Computed values

Mo2CoNiSi8 (P2/m) was studied in DFT-LDA, where its density of states within about 0.4 eV of the Fermi level equals 0.353 states/eV per atom.
Within DFT (PBE), V3S4 (C2/m) (spins alternating (010) planes) is found to have a density of states within about 0.4 eV of the Fermi level of 0.525 states/eV per atom, a largest spin moment on one atom of 1.560 μB and an energy relative to the ferromagnetic start of -4.15 meV per V atom.
Sn5Cu3O8 (P4mm) was studied in LDA+U, where its density of states within about 0.4 eV of the Fermi level equals 0.334 states/eV per atom.
TiV2NbO8 (Immm) (strained +2.25% in shear between [100] and [001]) was studied in RPBE, where its density of states within about 0.4 eV of the Fermi level equals 0.444 states/eV per atom, its spin polarisation near the Fermi level equals 92.17 % and its largest spin moment on one atom equals 1.315 μB.
Sn5Cd3O8 (Cm) (at the lattice parameters of Sn5Ge3O8) was studied in r2SCAN meta-GGA, where its density of states within about 0.4 eV of the Fermi level equals 0.165 states/eV per atom.
Within r2SCAN meta-GGA, HfWV2O8 (Cmmm) (spins ferromagnetic) is found to have a density of states within about 0.4 eV of the Fermi level of 0.426 states/eV per atom, a spin polarisation near the Fermi level of 96.03 % and a largest spin moment on one atom of 1.680 μB.
Within PBE+D3(BJ), W3ReS4Se4 (P3m1) (biaxial ε∥ = +1%, (0001) plane) is found to have a density of states within about 0.4 eV of the Fermi level of 0.248 states/eV per atom, an energy relative to the unstrained cell of 2.185 meV/atom and a mean in-plane stress, positive in tension of 1.982 GPa.
WMo2N3 (C2/m) was studied in LAK, where its density of states within about 0.4 eV of the Fermi level equals 0.457 states/eV per atom.